Ti4Fe3Ni [No. 47]
functional: r²SCAN
ΔE_f: -0.3 eV per atom

Hf3Al4C6 [No. 166]
functional: r²SCAN
average interband contribution to Im(ε) in the 800–2500 nm range: 10

K2ZnHfO4 [No. 82]
functional: r²SCAN
ΔE_f: -2.4 eV per atom

Mg8RuIr2 [No. 71]
functional: r²SCAN
ρλ along the worst axis: 31.1 ×10⁻¹⁶ Ω m²

Sr2Au4InSi3 [P-4m2]
functional: r²SCAN
CIE L*: 77
color coordinate a*: 0.00
CIELAB b*: 5
chroma C*: 5

RbLiPu2Br8 [P2/m]
functional: r²SCAN+rVV10
Pu magnetic moment: 4.79 μB

potassium carbonate [No. 194]
functional: r²SCAN
energy above the ground-state hull: 15 meV atom⁻¹
cohesion energy: 4.87 eV per atom
mass density: 2.35 g/cm³
experiment: K2CO3 (P21/c): density 2428 kg/m³ (293 K)

CsZnRuF6 [Imma]
functional: r²SCAN
shortest Zn–F distance: 1.96 angstrom
shortest Ru–F distance: 1.98 angstrom
shortest Cs–F distance: 3.16 angstrom

Ba5Si3F [I4/mcm]
functional: r²SCAN
electronic density of states at the Fermi level N(E_F): 0.63 per eV per atom

LaLuNi2Al4 [No. 38]
functional: r²SCAN
ratio of absorption cross-section to particle volume for a small sphere suspended in water at wavelengths of 400 to 700 nm: 16 μm²/μm³
ratio of absorption cross-section to particle volume for a small sphere suspended in water at wavelengths of 700 to 1350 nm: 4.9 μm²/μm³

BaAu3Ga2 [Cmcm]
functional: r²SCAN
EFG tensor eigenvalue V_zz for Ba: 4.81 ×10²¹ V/m²
η of the EFG at Ba: 0.37
modulus of the barium nuclear quadrupole coupling e²Qq/h: 27.4 MHz
highest ν_NQR(Ba): 14.0 MHz
EFG tensor eigenvalue V_zz for Ga: 4.86 ×10²¹ V/m²
η of the EFG at Ga: 0.18

RbCuHgF6 [No. 74]
functional: r²SCAN
m_h* along a: 1.5 mₑ
b-axis hole effective mass: 6.4 mₑ
m*_h,∥c: 6.9 mₑ

Ba3Ca2Mg7 [No. 166]
functional: r²SCAN
C11: 34.7 GPa
C12: 16.3 GPa
C13: 12.4 GPa
C33: 47.1 GPa
C44: 11.2 GPa
C14: 0.2 GPa

Cs2HgI2Br2 [No. 11]
functional: r²SCAN+rVV10
ΔE_f: -1.3 eV per atom

Mg2TiTaN4 [No. 10]
functional: r²SCAN
bulk modulus B_0: 224 GPa

VCo5Al4 [No. 123]
functional: r²SCAN
V 3d partial density of states at the Fermi level per eV per V atom: 1.29
Co 3d partial density of states at the Fermi level per eV per Co atom: 0.47
Al 3p partial density of states at the Fermi level per eV per Al atom: 0.14

Ag2ScTe3 [P21/m]
functional: r²SCAN+rVV10
mean Bader charge on silver atoms: -0.01 e
mean Bader charge on scandium atoms: 1.63 e
mean Bader charge on tellurium atoms: -0.53 e

Li2Th2As3O [No. 129]
functional: HSE06
theoretical band-gap energy (incl. SOC): 0.00 eV

Cs2RbTlF4 [No. 10]
functional: r²SCAN
valence-band separation E_v1 − E_v2: 1.11 eV

YAu8Zn4 [No. 139]
functional: r²SCAN
C11: 175 GPa
C12: 111 GPa
C13: 86.2 GPa
C33: 135 GPa
C44: 12.1 GPa
C66: 31.7 GPa

Y2N [R-3m]
functional: r²SCAN+rVV10
ε_1 at 633 nm: 1.4
imaginary part of the dielectric function at 633 nm: 7.4

Y2MnGe2 [No. 12]
functional: r²SCAN
shear modulus μ: 62.7 GPa
E: 150 GPa
Poisson's ratio (μ): 0.20
mass density: 5.95 g/cm³
incompressibility K: 82.7 GPa
A_U: 0.15

Ba2RhPd3As4 [No. 115]
functional: r²SCAN
CIE L*: 71
color coordinate a*: 1
CIELAB b*: 17
chroma C*: 17

ScHfRhGa [No. 99]
functional: r²SCAN
modulus of the gallium nuclear quadrupole coupling e²Qq/h: 0.705 MHz
highest ν_NQR(Ga): 0.352 MHz

CaAs2 [No. 62]
functional: r²SCAN
shortest As–As bond length: 2.51 angstrom
shortest Ca–As distance: 3.07 angstrom

Ca2Mn2C2N [No. 12]
functional: r²SCAN
modulus of the nitrogen nuclear quadrupole coupling e²Qq/h: 0.545 MHz
highest ν_NQR(N): 0.503 MHz

double perovskite Ca2ScOsO6
functional: r²SCAN
Sc 3d orbital occupancy per atom: 1.3
centroid of the occupied Sc 3d PDOS (E_VBM = 0): -4.12 eV
Os 5d orbital occupancy per atom: 5.3
centroid of the occupied Os 5d PDOS (E_VBM = 0): -4.60 eV
O 2p orbital occupancy per atom: 5.1
centroid of the occupied O 2p PDOS (E_VBM = 0): -3.67 eV

TlNiCo3O8 [C2/m]
functional: r²SCAN+U shifted to the HSE06 gap
theoretical absorption onset energy minus bandgap: 0.33 eV
lowest photon energy with direct absorption coefficient α_dir ≥ 10 μm⁻¹: 1.89 eV
589 nm absorption coefficient due to k-conserving transitions: 17 per μm
ideal solar cell efficiency for a 0.5 μm thick absorber with direct absorption only: 23.5 %

Eu(NO3)3 [No. 14], 151Eu Mössbauer spectroscopy
functional: r²SCAN+rVV10
chemical isomer shift of europium with respect to EuF3: -0.5 mm/s

tantalum [No. 194]
functional: r²SCAN
D(E_F) with spin-orbit interaction: 0.43 per eV per atom
cohesion energy calculated with SO coupling: 7.43 eV per atom
experiment: Ta (Im-3m): cohesive energy 8.09 eV per atom (0 K)

Sc6GaAs2Se3 [No. 12]
functional: r²SCAN
ε_1 at 633 nm: 3.7
imaginary part of the dielectric function at 633 nm: 10

ScAgAu3 [No. 8]
functional: r²SCAN
imaginary part of the interband dielectric function at 3 eV: 12
imaginary part of the interband dielectric function at 5 eV: 7.4